According to HSE06 ΔSCF on r²SCAN+rVV10 geometries, a C atom (in a molecule with no bond to the surface; bonded to 3 H and N; one of 8 alike) of intact adsorbed Sn(NMe2)4 on amorphous SiO2 with 4.1 Si-CH3 per nm² (coverage 0.69 per nm²) (remark: its lab check passed, but had no case like this; one small patch, and a learned potential made the glass) has a C 1s binding energy (referenced to the vacuum level of the adsorbate-free surface, calibrated to one measured line) of 290.42 eV.